Calculated properties

When randomly placed Ru atoms on Al sites in cubic scandium trialuminide (Al3Sc) (space group No. 221) (concentration 4% on the aluminum sublattice, 2.9 per 100 sites overall) is calculated with PBEsol, the typical distance from Ru to the nearest Ru is 5.16 Å, the typical distance from Ru to the nearest Sc is 2.87 Å, the typical distance from Ru to the nearest Al is 2.73 Å, the typical distance from Sc to the nearest Sc is 4.04 Å, the typical distance from Sc to the nearest Al is 2.86 Å and the typical distance from Al to the nearest Al is 2.85 Å. We ran PBEsol on randomly placed Ru atoms on Rh sites in cubic rhodium (Rh) (space group No. 225) (12.0 for every 100 atomic sites of the perfect crystal) and found that its typical distance from Ru to the nearest Ru is 2.64 Å, its typical distance from Ru to the nearest Rh is 2.64 Å and its typical distance from Rh to the nearest Rh is 2.65 Å.